Computed values

We ran DFT (r2SCAN) on palladium iridium fluoride (PdIrF6) in R-3 and found that its G is 20 GPa and its Young's modulus E is 51 GPa.
When ScMgCu intermetallic in P-62m (treated as non-magnetic) is calculated with DFT (r2SCAN), the G is 21 GPa and the Young's modulus E is 58 GPa.